Calculated properties

With r²SCAN, we obtain for CoIr₆B₃ (P2₁/m) a Drude plasma frequency of 4.05 eV, a r.m.s. Fermi speed of 4.23 ×10⁵ m/s, an electrical resistivity times electron MFP of 14.1 ×10⁻¹⁶ Ω m², a lowest plasma frequency ω_p of 1.55 eV, a maximum plasma energy ħω_p of 6.13 eV and a figure of merit ρλ along the optimal transport axis of 6.53 ×10⁻¹⁶ Ω m².
With r²SCAN, we obtain for Ca₃Ir₂Zn₃ (Pnma) a Drude plasma frequency of 2.52 eV, a r.m.s. Fermi speed of 3.49 ×10⁵ m/s, an electrical resistivity times electron MFP of 29.3 ×10⁻¹⁶ Ω m², a lowest plasma frequency ω_p of 2.03 eV, a maximum plasma energy ħω_p of 2.75 eV and a figure of merit ρλ along the optimal transport axis of 25.3 ×10⁻¹⁶ Ω m².